First-principles data

DFT-PBEsol predicts that tetragonal SnIn2Ag12 (I4/m, no. 87) has an energy of formation of -0.05 eV/atom.